{"compound": "Y2PtSi3", "space_group": "P6/mmm", "system": "Ge substituting for Si, 1 in 12", "method": "r²SCAN", "D(E) averaged from about 0.4 eV below to about 0.4 eV above EF [states/eV per atom]": 0.311}
{"compound": "BiY₂Te", "space_group": "#166", "system": "S on the Te site (S_Te), 1 in 7", "method": "LDA", "D(E) averaged from about 0.4 eV below to about 0.4 eV above EF [states/eV per atom]": 0.393}
{"compound": "CuPtTe₄", "space_group": "#10", "system": "Co on the Cu site (Co_Cu), 1 in 8", "method": "LDA", "D(E) averaged from about 0.4 eV below to about 0.4 eV above EF [states/eV per atom]": 0.509}
{"compound": "Co3Si", "space_group": "I4/mmm", "method": "r²SCAN", "D(E) averaged from about 0.4 eV below to about 0.4 eV above EF [states/eV per atom]": 0.653, "DOS spin polarization near EF [%]": -49.17, "Hill-averaged shear modulus GH [GPa]": 103.9, "Young's modulus E in the Hill approximation [GPa]": 270.4, "max. atomic spin moment ms [Bohr magnetons]": 1.790, "ν (Hill average)": 0.301}
{"compound": "NpSi₃", "space_group": "#123", "method": "r²SCAN", "D(E) averaged from about 0.4 eV below to about 0.4 eV above EF [states/eV per atom]": 0.689, "max. atomic spin moment ms [Bohr magnetons]": 2.921}
{"compound": "In₃S₄", "space_group": "#141", "system": "Ge on the In site (Ge_In) (6-fold site), 1 in 12", "method": "HSE06", "remark": "doubtful: this method may have relaxed the cell to another structure than the given one", "D(E) averaged from about 0.4 eV below to about 0.4 eV above EF [states/eV per atom]": 0.137}
{"compound": "AlB2-type yttrium diboride", "system": "Ti on the Y site (Ti_Y), 1 in 8", "method": "HSE06", "D(E) averaged from about 0.4 eV below to about 0.4 eV above EF [states/eV per atom]": 0.241}
{"compound": "Hf3Ti4N7", "space_group": "I4mm", "system": "C substituting for N (site 1 of 7), 7.14% C", "method": "r2SCAN+SOC", "D(E) averaged from about 0.4 eV below to about 0.4 eV above EF [states/eV per atom]": 0.366}